Formula  Space group  System  Theory  Remark  Result
monoclinic SrBiBS4  C2/m, No. 12  -  WC  -  hole effective mass (harmonic mean over directions) 0.622 m_e
rhombohedral CrCl3  R-3  sheet, 1 layer  r2SCAN+rVV10  -  hole effective mass (harmonic mean over directions) 3.031 m_e; largest local spin magnetic moment μ_spin 2.955 Bohr magnetons
rhombohedral Mg2SeI2  R-3m, No. 166  free-standing 2D crystal, 2L  r2SCAN+D3(BJ)  -  hole effective mass (harmonic mean over directions) 0.533 m_e
orthorhombic Ag2SiTe3  Cmc21, No. 36  -  DFT-r2SCAN  -  hole effective mass (harmonic mean over directions) 0.520 m_e
Pb4Sn2Mg2Te3S5  P1  -  DFT-r2SCAN  -  hole effective mass (harmonic mean over directions) 0.351 m_e; energy relative to the composition-weighted average of Pb2SnMgTe4 and Pb2SnMgS4 in their C2/m forms 44.68 meV atom⁻¹
orthorhombic FeGeOSe  Pca21, No. 29  -  DFT-r2SCAN  not the ground state  hole effective mass (harmonic mean over directions) 0.778 m_e; largest local spin magnetic moment μ_spin 3.383 Bohr magnetons
BeAg2SiTe4  I-4  -  DFT-r2SCAN  -  hole effective mass (harmonic mean over directions) 0.270 m_e; median of the optical transition energies 4.192 eV
triclinic BaI4  P-1, No. 2  -  MS1  doubtful  hole effective mass (harmonic mean over directions) 0.628 m_e